Simulation summary

crystal & space group & case & method & average electron effective mass [m_e] \\
\hline
AgNO$_2$ & No. 44 & uniaxially strained by +2.4% along [100], zero transverse strain & rVV10 & 1.72 \\